First-principles data

the reaction SiClF3* → SiClF2* + F* on Si-terminated Mo3Si(110) was studied in harmonic transition-state theory on r2SCAN+rVV10//rev-vdW-DF2 (remark: the same calculation in rev-vdW-DF2 missed its lab check on barriers), where its decadic logarithm of the forward rate coefficient in s⁻¹ at 200 °C equals 3.8, its decadic logarithm of the forward rate coefficient in s⁻¹ at 300 °C equals 5.2, its decadic logarithm of the forward rate coefficient in s⁻¹ at 400 °C equals 6.1, its log10 of the reverse rate coefficient in s⁻¹ per surface site at 300 °C, for unit coverages of the reacting species equals 0.7 and its log10 of the reactive sticking probability at 300 °C equals -7.9.

Within RPBE//rev-vdW-DF2, the reaction PhEt* + O* → cyclo[C(CHCH3)CHCHCHCHCH]* + OH* on Mo(321) (PhEt: ethylbenzene) (remark: not checked against measurements) is found to have a reaction energy at infinite separation of the adsorbed species of -0.14 eV.

Within BEEF-vdW + harmonic transition-state theory on rescaled rev-vdW-DF2 geometries and vibrations, H migration at Ru(0001) (toward the bulk) (the most weakly bound atom of an adsorbed layer of 10.5 H atoms/nm² (6 per cell), with the others left on the surface, from its most stable site on the surface to that up to 2.15 Å deep, no tunneling) (remark: not checked against measurements; metastable, as a structure with another adatom moved lies lower; rough, as the saddle is mainly a motion of other atoms; the saddle leads to a state with another adatom moved) is found to have a lg(k/s⁻¹) at 200 °C of 4.0, a lg(k/s⁻¹) at 300 °C of 5.6 and a lg(k/s⁻¹) at 400 °C of 6.7.

Within DFT (r2SCAN), Si substituting for Ti at the (101) twin boundary in C54 TiSi2 (one antisite atom per 0.80 nm², with a the shortest axis and c the longest) (remark: not checked against measurements) is found to have an E_seg at the most stable segregation site, relative to a substitutional site in bulk TiSi2 (negative if bound) of -0.54 eV.

the gas-phase dissociative ionization e⁻ + CH2=CF → CF⁺ + CH2 + 2 e⁻ (parent molecule: 1-fluorovinyl radical) was studied in ωB97M-V//ωB97X-D3(BJ) (remark: not checked against measurements), where its thermodynamic threshold energy at 0 K equals 14.42 eV.

oxygen vacancy (V_O) in low-density amorphous InGaZnO4 (ρ = 5.24 g/cm³) (number of atoms: 168, sample index: 2, Fermi level: CBM, reference: ½O2) was studied in hybrid DFT (HSE06) (remark: a learned potential made the glass; not checked against measurements), where its formation energy E^f[X^q] of the lowest-energy site, q = +2 equals 2.23 eV and its formation energy E^f[X^q] of the lowest-energy site, q = 0 equals 2.03 eV.

Within DFT (r2SCAN), Ti2SnC MAX phase in P63/mmc, no. 194 (remark: not checked against measurements) is found to have a S_F,open/S_F,total of 99 %.

Within DFT-PBEsol, layered hexagonal (held flat) AlN with Mg on 8.33% of the cation sites and Ta on 4.17% of the cation sites (stress-free, one quasi-random Al42Mg4Ta2N48 cell) (remark: not checked against measurements) is found to have a lattice parameter a of 3.339 Å and a lattice parameter c of 4.174 Å.

Within rev-vdW-DF2 on r2SCAN+rVV10 geometries, one Cr atom on free-standing pristine monolayer InSe (remark: the same calculation in r2SCAN+rVV10 missed its lab check; the top is a crossing of two electronic states) is found to have an energy at the penetration transition state, referenced to the free atom of -0.93 eV.

Within HSE06 (partly with r2SCAN force constants) + T-matrix and Boltzmann transport, a H interstitial defect (H_i) in GaN (charge state -1, free-carrier scattering neglected, directionally averaged) (remark: the same calculation in r2SCAN missed its lab check on dopants that give free carriers; the defect's scattering is probably a little low) is found to have a threshold defect concentration (10% decrease in lattice thermal conductivity κ_lat, 300 K) of 1.7e+19 cm^-3 and a threshold defect concentration (50% decrease in lattice thermal conductivity κ_lat, 300 K) of 2.5e+20 cm^-3.

A surface F atom (bonded to Zr of the adsorbate; 0.3 Å below the adsorbate-free surface's top heavy atom) beside reacted ZrCl4 (split into Cl3FZr (with F from the slab, on F) and Cl (on Si)) on Si(100)-(2×1), with one F on each dimer atom (coverage 0.85 per nm²) was studied in HSE06 ΔSCF on r2SCAN+rVV10 geometries (remark: its lab check passed, but had no case like this; other products may be lower), where its F 1s XPS peak position on a binding-energy scale zeroed at the adsorbate-free surface's vacuum level and calibrated with one measured line equals 690.67 eV.

A Si atom (bonded to 1 H at 1.52 Å, 1 O at 1.72 Å and 3 Si at 2.35 to 2.43 Å; bonded to the added H; 0.5 Å into the Si from the interface) at interstitial H (charge -1; 0.1 Å into the Si from the interface) in a stack of SiO2/Si(110) interface was studied in r2SCAN ΔSCF on HSE06 geometries (remark: atoms' shifts narrowly missed their lab check; one small model of the interface; the frozen core made Si's shifts 12% too large in test molecules), where its defect-induced shift in the Si 2p binding energy of the same atom equals -0.92 eV.

Within DFT-PBEsol, wurtzite AlN with zirconium substituted on 6.25% of cation sites and a compensating cation-vacancy concentration of 2.08% of cation sites (no applied stress, one SQS realization with cell contents Al44Zr3N48, uniformly poled (one domain)) (remark: not checked against measurements) is found to have an elastic tensor component C11 of 343 GPa, an elastic tensor component C12 of 139 GPa, an elastic tensor component C13 of 111 GPa, an elastic tensor component C33 of 290 GPa and an elastic tensor component C44 of 104 GPa.

Within r2SCAN+rVV10, the reaction Si* + CH3OH(g) → Si(OCH3)* + H* (on O) at a top Si atom (originally bonded to 4 O) on amorphous SiO2 with 1.4 free OH per nm² (1.45 nm² supercell) (remark: not checked against measurements; one patch of a glass that a learned potential made; the site is in a strained three-membered ring; the surface is metastable, as it has a lower form) is found to have a ΔE_rxn for the ligand-uptake step of -1.93 eV.

the prereaction complex for gas-phase formation of Ti(CH3O)I3 and HI from TiI4 and CH3OH by protonolysis (singlet spin state) was studied in r2SCAN-D4//ωB97X-D3(BJ) (remark: not checked against measurements), where its enthalpy relative to the separated reactants at 298 K equals -36.9 kJ mol⁻¹.

Within PBE0-D3(BJ)/SMD//B3LYP-D4 with 12 explicit outer waters, the reaction of [Fe(NH3)2(H2O)4]³⁺ with NH3 in water to yield [Fe(NH3)3(H2O)3]³⁺ and H2O (remark: the same calculation in ωB97M-V/SMD missed its lab check; the method's mean absolute error on like measurements is 2.2 log units) is found to have a log10 K_assoc at T = 25 °C of 1.5.

Within r2SCAN+rVV10, the reaction Al-O + H2O → Al-OH + H-O of one molecule with one Al-O bond in amorphous Al2O3 (mean over 3 typical bonds) (remark: this method missed its lab check on reaction energies; a learned potential made the glass; the search is unsure in glasses with a metal; many such bonds gave no path; at some sites the attacked bond doesn't fully break; at some sites it includes a lasting rearrangement of the glass) is found to have an energy of the product minus that of the free molecule plus the empty glass of 0.52 eV.

a 3-layer stack of BN in Ab Bc Ca stacking (stacking sequence read from the bottom up, capital letters denote anions) was studied in HSE06-D3(BJ) on r2SCAN+rVV10 geometries (remark: not checked against measurements), where its electrostatic potential jump from the vacuum below to the vacuum above equals 225.5 mV and its out-of-plane 2D polarization (positive upward) equals 1.997 pC/m.

Within r2SCAN ΔSCF, an O atom (neighbours Ga at 1.78 Å (which has 4 O), Ga at 1.79 Å (5 O); 2.93 Å from the defect) at an O vacancy (charge 0; the missing O was bonded to 3 Ga; nearest metals Ga at 1.4 Å, Ga at 1.5 Å, Ga at 2.1 Å, Ga at 3.2 Å and Ga at 3.3 Å) in amorphous Ga-Zn-O with Ga:Zn = 5:1 (remark: not checked against measurements; a learned potential made the glass) is found to have an oxygen 1s core-level binding energy minus its mean value in the film without defects of -1.32 eV.

the elementary step C2H2_ad → 2 CH_ad on Rh(111) with a C precoverage of 4.0 × 10¹⁴ atoms/cm² (supercell area of 1.01 nm²) was studied in harmonic transition-state theory on rev-vdW-DF2 (remark: this method missed its lab check on clean surfaces' barriers; the barrier may be far too high, as the top wasn't joined to the reactant; any barrier to entering the layer is left out; no saddle, as the path falls straight to the products), where its log10 of the probability of reaction per impinging gas molecule at 300 °C, provided the layer does not block it equals 0.0.

the isolated neutral Xe–Ta diatomic system (lowest-lying state found, central collision (b = 0), energy in the centre-of-mass frame) was studied in scalar-relativistic r2SCAN (remark: not checked against measurements), where its apsis of the collision at 300 eV equals 1.011 Å, its apsis of the collision at 1000 eV equals 0.751 Å and its apsis of the collision at 3000 eV equals 0.553 Å.

the short-circuited W(110)/Pca2_1-Hf0.5Zr0.5O2(001)/W(110) heterostructure (8 cation planes thick, ordered alloy, bcc W strained to fit the film, abrupt single-domain model, polarization counted from cubic fluorite, with Ta in place of all the outermost cations and 1/2 O added for each outermost cation at its top interface) was studied in PBEsol on r2SCAN+rVV10 geometries (remark: not checked against measurements; such voltages were far off in lab checks, mostly with the wrong sign), where its built-in potential at zero displacement field (top minus bottom electron barrier) equals -0.17 V.

the C54 TiSi2(001) / Si-terminated fluorite NiSi2(111) junction (bottom → top, 7:12 surface cells, max. strain 2.5%, θ = 18° between close-packed rows of successive crystals, axes a < b < c) was studied in DFT (r2SCAN) (remark: an idealized interface), where its net Q_Bader/A of the bottom TiSi2 equals 1.9 e/nm² and its net Bader charge per area of the upper NiSi2 equals -1.9 e/nm².

Interstitial P in monoclinic HfO2 in P21/c (in the lowest form on its migration path) was studied in DD-r2SCAN (remark: not checked against measurements), where its P_min (q = -1, E_F at VBM), lowest principal value of the elastic dipole tensor P_ij (P > 0 for expansion) equals 4.5 eV, its middle eigenvalue of the elastic dipole tensor, charge state -1, E_F at the valence band maximum (positive for lattice expansion) equals 15.7 eV and its maximum eigenvalue of the elastic dipole tensor P_ij for q = -1 and E_F = E_VBM (positive = expansive) equals 26.7 eV.